Calculated properties

| crystal | symmetry | case | theory | remark | result |
|---|---|---|---|---|---|
| cubic In2O3 | - | Zn_In–Zn_In, charge -1, spin 1/2, on the In site with 6 O at a mean 2.18 Å and the In site with 6 O at a mean 2.19 Å, about C1 symmetry, nucleus: In with 6 O at 2.13 to 2.25 Å, 2.25 Å from the atom with the most spin | PBEsol on HSE06 geometries | this charge is never the stable one; the isotropic part lacks core polarization | isotropic part of the ¹¹⁵In hyperfine interaction -79.6 MHz; axial hyperfine parameter b for indium-115 (with A∥ = a + 2b) 0.50 MHz |
| the reaction MoCp(NO)* → Mo(NO)* + (Cp)* on Mo(111) | - | - | rev-vdW-DF2 | this method missed its lab check | reaction barrier measured from the adsorbed reactant 0.56 eV |
| MoP | No. 187 | Ag diffusion via vacancies, on P's site, paired with a vacancy of P | DFT (r2SCAN) | - | silver Bader net charge in the minimum-energy state -0.43 e; magnetic moment of the silver atom in the minimum-energy configuration 0 Bohr magnetons; ground-state relaxation volume 1.3 Å³; minimum Ag-Mo distance in the ground state 2.60 Å; minimum Ag-P distance in the ground state 3.09 Å |
| clean (111) surface of platinum | - | band of the Pt-O stretch of O bonded to Pt and Ru (mixed with the symmetric Pt-O stretch of O bonded to three Pt; 2 modes per cell) at the reacting site after the step RuO4 → RuO3* + O*, 1.1 nm² cell | DFT-PBEsol | not checked against measurements; the product may have lower forms | IR intensity per cell from the dynamic dipole normal to the surface 1.7 km/mol |
| SiC | No. 186 | cleavage along the (01-12) plane, 4H polytype, a corrugated cut whose sides interlock by 0.10 Å, with C outermost on one side and Si on the other | DFT (r2SCAN) | - | largest site magnetic moment with the two halves pulled rigidly apart by 1.05 Å 0.18 Bohr magnetons; largest site magnetic moment with the two halves pulled rigidly apart by 1.4 Å 0.58 Bohr magnetons; largest site magnetic moment with the two halves pulled rigidly apart by 1.9 Å 0.76 Bohr magnetons; largest site magnetic moment with the two halves pulled rigidly apart by 2.6 Å 0.85 Bohr magnetons; largest site magnetic moment with the two halves pulled rigidly apart by 3.6 Å 0.88 Bohr magnetons |
| amorphous phase of In-Ga-Zn-O with 1:1:2 cation stoichiometry | - | Ga atom (with a share of the trapped electrons; neighbours O at 1.91, 1.94 and 1.94 Å; nearest metal Ga at 2.44 Å; 1.54 Å from the defect) at an O vacancy holding one H (charge -1; as H on metal; the missing O was bonded to 2 Ga and 1 Zn; nearest metals Ga at 1.5 Å, Ga at 1.7 Å, Zn at 2.1 Å, Zn at 3.2 Å and Zn at 3.4 Å) | LAK ΔSCF on r2SCAN geometries | not checked against measurements; a learned potential made the glass; metals trap two of the electrons, and in HSE06 such forms are almost never as stable as charge +1; without the cell's charged background, about 0.2 eV higher per unit of positive charge | XPS chemical shift ΔEb of the Ga 2p level relative to its mean in the defect-free film -0.50 eV |
| sapphire (Al2O3) | - | Zn_Al–Hf_Al, charge -1, spin 1/2, about C1 symmetry, nucleus: Zn with 6 O at 1.91 to 2.25 Å, part of the defect, 2.82 Å from the atom with the most spin | hybrid DFT (HSE06) | the isotropic part lacks core polarization | smallest-magnitude principal value of the ⁶⁷Zn hyperfine tensor 1.93 MHz; ⁶⁷Zn principal hyperfine coupling constant (intermediate in magnitude) 2.17 MHz; principal component of A(⁶⁷Zn) with the largest absolute value 3.34 MHz |
| gaseous SiF(NH3) | - | name: amminefluorosilicon | G0W0@ωB97X-D3(BJ)//ωB97X-D3(BJ) | not checked against measurements | electron binding energy of occupied level 1, numbered downward from the highest with degenerate levels taken together 6.1 eV; electron binding energy of occupied level 2, numbered downward from the highest with degenerate levels taken together 9.3 eV; electron binding energy of occupied level 3, numbered downward from the highest with degenerate levels taken together 10.2 eV; electron binding energy of occupied level 4, numbered downward from the highest with degenerate levels taken together 13.9 eV; electron binding energy of occupied level 5, numbered downward from the highest with degenerate levels taken together 14.2 eV; electron binding energy of occupied level 6, numbered downward from the highest with degenerate levels taken together 14.7 eV |
| Ge(110), with one F on each top Ge atom | - | etch step (*Ge)GeF3 + HF(g) → *GeH + GeF4(g) (HF breaking the last Ge-Ge back bond; once the site has reacted with 2 F2), 1.36 nm² cell | transition-state theory on HSE06-D3(BJ)//r2SCAN+rVV10 | r2SCAN+rVV10 missed its lab check on barriers | log10(r/s⁻¹) for barrier crossing per vacant site from the gas at 1 Torr and 25 °C -30.2; log10(r/s⁻¹) for barrier crossing per vacant site from the gas at 1 Torr and 250 °C -16.0; log10(r/s⁻¹) for barrier crossing per vacant site from the gas at 1 Torr and 600 °C -8.4; log10 of the rate constant in s⁻¹ for reaction from the adsorbed state at 25 °C -23.7; log10 of the rate constant in s⁻¹ for reaction from the adsorbed state at 250 °C -8.5 |
| interstitial H near the interface of nitrided SiO2 on Si0.75Ge0.25(110) strained to Si | - | 9.5 Å into the Si0.75Ge0.25 from interface 1, bonded to 2 Si at charge +1, bonded to 1 Si at charge -1 | hybrid DFT (HSE06) | one site in one model; this method missed its lab check | isotropic HFCC (29Si) of the atom with the largest spin population, charge state 0 -137.8 MHz |
| gas-phase ion-pair formation e⁻ + CoEt(CO)4 → CoEt(CO)3⁻ (rearranged) + CO⁺ + e⁻ | - | - | B2GP-PLYP-D3(BJ)//ωB97X-D3(BJ) | not checked against measurements; the double hybrid and the other functionals disagree; spin-contaminated | thermochemical threshold at 0 K 15.57 eV |
| initially adsorbate-free p(2×2) buckled-dimer Si0.5Ge0.5(100), bearing 8.2 adsorbed Cl atoms per nm² | - | reaction 1/2 Cl2(g) → Cl(surface), 1.23 nm² cell | r2SCAN+rVV10 | this method missed its lab check on metals; a rebuilt layer, which a real surface needn't reach; one random arrangement of the alloy | average ΔE of reaction over the coverage range from zero to the present coverage -2.33 eV; ΔEr averaged over the coverage interval starting at 6.5 nm⁻² and ending at this coverage -1.56 eV |
| EtOH adsorbed on bare WC(0001), ending in W | - | coverage 1.14 per nm², intact | rev-vdW-DF2 | - | shortest bond from adsorbate O to surface W 2.27 Å |
| vacant O site near the interface of (001)-oriented monoclinic HfO2 on amorphous SiO2 | - | 6.0 Å into the amorphous SiO2 from interface 1, total charge 0, reaction: Si-Si + HCl → Si-Cl + H-Si | r2SCAN+rVV10 | one path at one site in one model; the reactants have a lower arrangement; not checked against measurements | forward energy barrier 1.16 eV; ΔE = E_final − E_initial -0.77 eV |
| amorphous In-Ga oxide (In:Ga = 1:1) | - | O atom (bonded to 3 Ga; 2.64 Å from the defect) at an O vacancy holding one H (charge +1; as H on metal; the missing O was bonded to 1 In and 2 Ga; nearest metals Ga at 1.6 Å, In at 2.1 Å, Ga at 2.1 Å, In at 3.5 Å and Ga at 3.7 Å) | DFT (r2SCAN) | such values missed their lab check; a learned potential made the glass; the sign means little, as η is near 1 | ¹⁷O quadrupole coupling constant (C_Q) -4.87 MHz; quadrupolar asymmetry parameter ηQ 0.97 |
| amorphous Ga-Zn oxide (Ga:Zn = 1:1) | - | O atom (bonded to 2 Ga and 1 Zn; 3.46 Å from the defect) at interstitial H (charge -1; as H on metal; nearest metals Zn at 1.7 Å, Zn at 1.7 Å, Ga at 3.1 Å, Ga at 3.2 Å and Ga at 3.4 Å) | HSE06 on r2SCAN geometries | such values missed their lab check; a learned potential made the glass; usually not the lowest form at this charge; the sign means little, as η is near 1 | ¹⁷O quadrupole coupling constant (C_Q) -4.60 MHz |
| amorphous phase of In-Ga-Zn-O with 10:1:1 cation stoichiometry | - | O atom (bonded to 3 In; 2.54 Å from the defect) at interstitial H (charge -1; as a hydroxyl; nearest metals In at 2.7 Å, In at 2.8 Å, In at 2.8 Å, In at 3.0 Å and In at 3.0 Å) | DFT (r2SCAN) | such values missed their lab check; a learned potential made the glass; metals trap two of the electrons, and in HSE06 such forms are almost never as stable as charge +1; includes a lasting rearrangement of the glass | ¹⁷O quadrupole coupling constant (C_Q) 5.11 MHz; quadrupolar asymmetry parameter ηQ 0.83 |
| hydroxylated (101) face of α-cristobalite SiO2 with 4.9 OH nm⁻² present as single silanols | - | band of the Hf-Cl stretch of Cl bonded to Hf (one mode per cell) at the reacting site after the step O-HfCl3* + H2O → O-HfCl2(OH)* + HCl (earlier: HfCl4 binds at O-H and loses Cl as HCl), 1.6 nm² cell | DFT-PBEsol | not checked against measurements; the product may have lower forms; less sure, as it couples to atoms that were held | IR intensity per cell from the dynamic dipole normal to the surface 31 km/mol |
| IrO2 | P42/mnm | interstitial S, most stable site, S takes a site of O and pushes that atom out, S next to 1 O, host O displaced off the lattice sites, S taken from S2 gas | PBEsol on rescaled r2SCAN geometries | not checked against measurements | solution energy E_sol excluding zero-point energy 3.30 eV; energy of solution corrected for zero-point vibrations using r2SCAN frequencies 3.38 eV |
| AlTi2N | No. 194 | K diffusion via vacancies, on Al's site, paired with a vacancy of Al | PBEsol on r2SCAN geometries | the same calculation in r2SCAN missed its lab check | Q at fixed vacancy concentration 0.38 eV |
| H_i in a supercell of m-HfO2(010) between TiN(001) electrode slabs with an added 7.5 O per nm² | - | 3.9 Å inside the electrode from interface 2, 9.4×10¹³ per cm² | DFT (r2SCAN) | one site in one model; only metastable here; only its sign was checked against measurements | change in electron barrier height, ΔΦB,n (positive = higher EWF) -0.03 eV |
| amorphous ternary oxide containing indium and gallium in a mole ratio of 1 to 5 | - | O atom (bonded to 1 In and 2 Ga; 2.90 Å from the defect) at an O vacancy holding one H (charge +1; as H on metal; the missing O was bonded to 1 In and 2 Ga; nearest metals Ga at 1.8 Å, In at 2.3 Å, Ga at 3.0 Å, Ga at 3.6 Å and Ga at 3.7 Å) | LAK on r2SCAN geometries | such values missed their lab check; a learned potential made the glass; includes a lasting rearrangement of the glass; the sign means little, as η is near 1 | ¹⁷O quadrupole coupling constant (C_Q) -4.46 MHz |
| the aqueous conversion of [WO2(C3H3O4)2(H2O)] (octahedral, singlet, ligand bound by 3 carboxyl O, protonated at carboxyl O ×2) to [WO2(C3H3O4)2] (octahedral, singlet, ligand bound by 4 carboxyl O, protonated at carboxyl O ×2) | - | balanced by liquid water; ligand, in any protonation state: malonate | ωB97M-V/SMD//B3LYP-D4 with 12 explicit outer waters and a learned potential's vibrations | not checked against measurements; unsure by about 10 kJ/mol; a species often fell apart among outer waters | standard-state Gibbs free energy change (25 °C) 18.0 kJ mol⁻¹ |
| decomposition of AlCl3* to AlCl2* + Cl* over aluminum-terminated RuAl(100) with preadsorbed fluorine (13.0 atoms/nm²) | - | 1.07 nm² cell | harmonic transition-state theory on optB88-vdW//rev-vdW-DF2 | the same calculation in rev-vdW-DF2 missed its lab check on clean surfaces' barriers; the surface itself rearranges; the layer rearranges into a higher form than its reference, and a lower one may exist; the barrier may be too high, as the path starts above the reactants' lowest state; the saddle has no imaginary mode on a rigid slab; may be too fast, as any rise to the separated fragments isn't counted | lg(k_fwd/s⁻¹) at 200 °C 7.8; lg(k_fwd/s⁻¹) at 300 °C 8.5; lg(k_fwd/s⁻¹) at 400 °C 9.0 |
| amorphous ternary oxide containing indium and gallium in a mole ratio of 1 to 2 | - | Ga atom (bonded to 4 O; 3.57 Å from the defect) at interstitial H (charge -1; as H on metal; nearest metals Ga at 1.7 Å, In at 2.1 Å, Ga at 2.5 Å, Ga at 3.1 Å and Ga at 3.4 Å) | DFT (r2SCAN) | such values missed their lab check; a learned potential made the glass; usually not the lowest form at this charge | ⁷¹Ga quadrupole coupling constant (C_Q) 20.8 MHz; quadrupolar asymmetry parameter ηQ 0.44 |
| amorphous phase of In-Ga-Zn-O with 2:3:1 cation stoichiometry | - | Ga atom (with a share of the trapped electrons; neighbours O at 1.86, 1.87 and 1.97 Å; nearest metal Ga at 2.39 Å; 2.34 Å from the defect) at interstitial H (charge -1; as a hydroxyl; nearest metals Ga at 2.3 Å, Zn at 2.5 Å, In at 2.6 Å, Ga at 3.1 Å and In at 3.1 Å) | DFT (r2SCAN) | such values missed their lab check; a learned potential made the glass; metals trap two of the electrons, and in HSE06 such forms are almost never as stable as charge +1; includes a lasting rearrangement of the glass | ⁷¹Ga quadrupole coupling constant (C_Q) -26.1 MHz; quadrupolar asymmetry parameter ηQ 0.85 |
| amorphous phase of In-Ga-Zn-O with 1:2:1 cation stoichiometry | - | O atom (bonded to 1 In and 2 Ga; 1.61 Å from the defect) at interstitial H (charge +1; as a hydroxyl; nearest metals Ga at 2.4 Å, Ga at 2.5 Å, In at 2.6 Å, Ga at 2.7 Å and In at 3.0 Å) | LAK on r2SCAN geometries | such values missed their lab check; a learned potential made the glass | ¹⁷O quadrupole coupling constant (C_Q) 3.37 MHz |
| rutile-structured TiO2 with 1 lutetium substituted for titanium and 1 interstitially incorporated hydrogen per 16 formula units | - | lowest arrangement found, stress-free, space group P1, the ideal rutile cell's axes a ≤ b | PBEsol on r2SCAN+rVV10 geometries | not checked against measurements; the rutile cell can't hold a distortion that may lower it | average a-axis dynamical effective charge of oxygen -2.95 e; mean oxygen dynamical effective charge along the b axis -2.99 e; average dynamical effective charge of oxygen in the c direction -3.60 e; average a-axis dynamical effective charge of hydrogen 0.77 e; mean hydrogen dynamical effective charge along the b axis 0.55 e; average dynamical effective charge of hydrogen in the c direction 0.45 e |
| AlH2(acac) adsorbed on Co(0001) | - | acac: acetylacetonate | rev-vdW-DF2 | this method missed its lab check on binding energies; some starts fell apart, so it may be short-lived | Gibbs free energy change on adsorption (harmonic) at 200 °C and 10 Pa -0.48 eV; Gibbs free energy change on adsorption (harmonic) at 300 °C and 10 Pa -0.17 eV; Gibbs free energy change on adsorption (harmonic) at 400 °C and 10 Pa 0.14 eV |
| clean (0001) surface of ruthenium | - | band of the C-O stretch of CO bonded to W (the lower in wavenumber of 2 such; 2 modes per cell) at the reacting site after the step W(CO)6 → W(CO)5* + CO*, 1.0 nm² cell | DFT-PBEsol | not checked against measurements; the product may have lower forms | IR intensity per cell from the dynamic dipole normal to the surface 9.3 km/mol |
| Si-I | - | Te_Si–Pt_Si, charge +1, spin 1/2, about Cs symmetry, nucleus: Si with 3 Si at 2.32 to 2.36 Å and 1 Pt at 2.33 Å, 2.33 Å from the atom with the most spin | r2SCAN on HSE06 geometries | - | atomic spin population (Voronoi partitioning) 0.193 electrons |
| Si dangling bond back-bonded to two Si and one O near the HfO2/Si(001) interface | - | 0.4 Å into the Si from interface 1, the upper (001) face of Si against HfO2, total charge 0, reaction: Si-H + NH3 → Si-NH2 + H2 | HISS | one path at one site in one model; the products have a lower arrangement; not checked against measurements | back-reaction barrier, Eb,rev 1.67 eV; ΔE = E_final − E_initial -0.02 eV |